{"compound": "OH-terminated amorphous SiO2 (4.1 OH nm⁻²)", "system": "reaction [C4H12NSi]* + Ru(dmbd)(CO)3 → [C4H12NSi]Ru(dmbd)(CO)2* + CO (Ru(dmbd)(CO)3 = tricarbonyl(2,3-dimethylbutadiene)ruthenium) at a full inhibitor layer of bis(dimethylamino)dimethylsilane (bound by SiMe2(NMe2)2 + H* → SiC4H12N* + C2H7N; 2.1 per nm²), less one molecule per cell,, 1.45 nm² slab cell, gas phase at 10 Pa", "method": "transition-state theory on r²SCAN+rVV10", "remark": "not checked against measurements; a higher saddle may lie on the way; an unconfirmed saddle; one patch of a glass that a learned potential made; the reference layer relaxed to a lower form; the slab has a lower form; with estimated vibrations", "E_a(from adsorbed state, 250 °C) in the Arrhenius rate law [eV]": 1.90, "log10 of the frequency factor for reaction of the adsorbed molecule in s⁻¹ at 250 °C": 11.1, "log10 of the forward rate constant from the adsorbed state (s⁻¹) at 250 °C": -7.3, "common logarithm of the rate coefficient for the reverse process (per second) at 250 °C": 8.0, "log10 of the reactive sticking probability at 250 °C": -20.6}